r2SCAN gives Hf$_{4}$Sn$_{2}$CN (P-3m1) an abs(C$_{Q}$) for N of 0.176 MHz and a frequency of the uppermost N NQR line of 0.132 MHz.
r2SCAN predicts that BaRh$_{2}$Zn$_{3}$ (Cmcm) has an atomic volume of 19.4 A^3/atom.
r2SCAN+rVV10 predicts that Rb2Tl3InBr6 (C2/m) has a ΔE$_{f}$ of -1.23 eV per atom.
r2SCAN predicts that YMg$_{6}$Al (Amm2) has a number of electrons in occupied 4d states per Y atom of 2.9, an occupied Y 4d band centre relative to E$_{F}$ of -1.43 eV, a number of electrons in occupied 3p states per Al atom of 3.3 and an occupied Al 3p band centre relative to E$_{F}$ of -2.23 eV.
r2SCAN+U shifted to the HSE06 gap predicts that Li$_{2}$NiGaO$_{4}$ (P2/m) has a RI at 589 nm (9° from the c axis) of 2.27, a refractive index n$_{b}$ at 589 nm of 2.80 and a refractive index at 589 nm nearly parallel to a* of 2.91.
r2SCAN predicts that YTiB4 (P6/mmm) has an interband ε$_{2}$ at 3 eV of 12 and an interband ε$_{2}$ at 5 eV of 9.6.
r2SCAN+rVV10 predicts that Ca$_{2}$InBiSb (P2$_{1}$/m) has a bulk modulus K of 43 GPa.
r2SCAN+U+rVV10 predicts that Tl$_{2}$ZnMnBr$_{6}$ (I4) has an electron effective mass of 0.46 mₑ.
r2SCAN+U gives CrV$_{2}$O$_{6}$ (C2) an effective density of states in the valence band at room temperature of 3.8e+20 per cm³, an energy separation to the next valence band of the same spin of 0.01 eV and an energy separation between the spin-up and spin-down valence-band maxima of 1.88 eV.
r2SCAN+U gives Ac$_{3}$ZnFe$_{2}$O$_{9}$ (P-3m1) a ħω_p of 2.04 eV, an rms electron group velocity at E$_{F}$ of 4.16 ×10⁵ m/s, a λ × ρ$_{0}$ of 52.5 ×10⁻¹⁶ Ω m², a lowest plasma frequency ω$_{p}$ of 2.03 eV, a maximum plasma frequency of 2.06 eV and a ρ × λ (best axis) of 49.4 ×10⁻¹⁶ Ω m².
r2SCAN+rVV10 gives C$_{15}$H$_{7}$BBr$_{4}$F$_{2}$N$_{2}$ (C2/c) an electron density-of-states effective mass of 6.6 mₑ, an effective density of states in the conduction band at room temperature of 4.2e+20 per cm³, an energy separation between the two lowest conduction bands of 0.00 eV, an effective hole mass of 16 mₑ, a valence-band density-of-states effective mass of 11 mₑ and an effective density of states in the valence band at room temperature of 9.8e+20 per cm³.
r2SCAN predicts that Ti3RhGe2 (Immm) has an average Bader volume of Ti of 10.9 Å³, an average Bader volume of Rh of 19.3 Å³ and an average Bader volume of Ge of 21.1 Å³.
r2SCAN gives Ca$_{2}$Pd$_{4}$Sn$_{3}$Bi (P-4m2) an atomic volume of 23.1 A^3/atom.
r2SCAN predicts that Sc$_{4}$TaCo$_{5}$ (P4/mmm) has a volume dependence of the magnetic moment, ∂ln m/∂ln V of 1.72 and a bulk modulus B of 117 GPa.
r2SCAN predicts that K2EuNb5O15 (Pbam) has a total magnetic moment per atom of 0.26 μB per atom.
r2SCAN predicts that Nb$_{3}$Rh$_{4}$Pd (Pmma) has a ħω_p of 3.12 eV, an rms electron group velocity at E$_{F}$ of 2.90 ×10⁵ m/s, a λ × ρ$_{0}$ of 16.2 ×10⁻¹⁶ Ω m², a lowest plasma frequency ω$_{p}$ of 2.56 eV, a maximum plasma frequency of 3.43 eV and a ρ × λ (best axis) of 14.0 ×10⁻¹⁶ Ω m².
HSE06 predicts that Cl7 Cs4 U1 (C2/m, monoclinic) has a theoretical bandgap of 2.82 eV.
r2SCAN+rVV10 predicts that C$_{24}$H$_{26}$N$_{4}$O$_{4}$ (P-1) has a VB1–VB2 splitting of 0.33 eV.
r2SCAN+rVV10 gives MgIn$_{4}$SnSe$_{8}$ (R3m) an interband ε$_{2}$ at 3 eV of 4.8 and an interband ε$_{2}$ at 5 eV of 11.
r2SCAN predicts that Sc$_{2}$CoIrGa$_{4}$ (Amm2) has a total magnetic moment per atom of 0.00 μB per atom.
r2SCAN gives Sm2Pt3Ge5 (Ibam) an ε$_{1}$ at 633 nm of 0.47 and an optical dielectric constant (imaginary part, 633 nm) of 19.
r2SCAN predicts that α-titanium aluminium carbide 312 has a CIELAB lightness L* of 74, a CIELAB a* of 2, a b* of -3 and a chroma C* of 3.
r2SCAN gives TiAgAl$_{2}$ (P4/mmm) a titanium 3d density of states at the Fermi energy per eV per titanium atom of 1.22, a silver 4d density of states at the Fermi energy per eV per silver atom of 0.081 and an aluminum 3p density of states at the Fermi energy per eV per aluminum atom of 0.18.
r2SCAN+rVV10 predicts that Nb$_{3}$SeCl$_{7}$ (P3m1) has a VB1–VB2 splitting of 0.02 eV.